Ge on Ga's site with added H near the interface of Al2O3 on GaN(0001), 3.5 Å into the GaN from interface 1, the Ga face, (0001), of GaN against Al2O3 by DFT-HSE06 (remark: one site in one model; the passivant doesn't stay bonded at the defect; its depth differs with its charge; not checked against measurements) → energy cost of removing the bound H as a free atom with the Fermi energy at the valence band edge E<sub>v</sub> of GaN 4.04 eV, energy cost of removing the bound H as a free atom with E<sub>F</sub> at mid-gap of GaN 2.43 eV
C_O with added H near the a-SiO<sub>2</sub>/a-InGaZnO<sub>4</sub> interface, a-InGaZnO<sub>4</sub> side of interface 1, d = 1.7 Å by HISS (remark: one site in one model; includes a wider rearrangement of the stack; the passivant doesn't stay bonded at the defect; not checked against measurements) → H binding energy at fixed charge state q = +3 (free-atom reference, positive = bound) 3.50 eV
N_O with added H near the a-Al<sub>2</sub>O<sub>3</sub>/a-InGaZnO<sub>4</sub> interface, a-InGaZnO<sub>4</sub> side of interface 1, d = 0.2 Å by DFT-HSE06 (remark: one site in one model; includes a wider rearrangement of the stack; not checked against measurements) → H binding energy at fixed charge state q = +2 (free-atom reference, positive = bound) 2.99 eV
Si vacancy with added H near the interface of SiO2 on Si(001) (model 3), 3.4 Å on the silicon side of interface no. 1 by HISS (remark: one site in one model; includes a wider rearrangement of the stack; its rebonding leaves an atom further out short of a bond; not checked against measurements) → H binding energy at fixed charge state q = -1 (free-atom reference, positive = bound) 3.06 eV, dissociation energy to release a free H atom with the Fermi level at the CBM of Si (positive if bound) 3.06 eV